DFT results

[PET-MAD-S 1.6 (machine-learned potential)] Tl2CdSe2 [Pbam, #55]: highest zone-centre vibration of the computed cell = 266.6 cm⁻¹
[MACE-MPA-0 (machine-learned potential)] Mg2NiTe3 [P6_322, #182] (remark: not the ground state): highest zone-centre vibration of the computed cell = 252.6 cm⁻¹
[PET-MAD-S 1.6 (machine-learned potential)] ordered Si0.125Ge0.875 [Amm2, #38]: highest zone-centre vibration of the computed cell = 390.0 cm⁻¹, energy of mixing from Si and Ge in the I4/mmm structure = 3.495 meV/atom
[SevenNet-0 (machine-learned potential)] Cs2RuF2IBr3 [Fmm2, #42] (remark: doubtful: it relaxed to a cell whose proportions differ from the given one's by over 8%): highest zone-centre vibration of the computed cell = 528.1 cm⁻¹, energy of mixing from Cs2RuF2Br4 and Cs2RuF2I4 in the I4/mmm structure = -2.694 meV/atom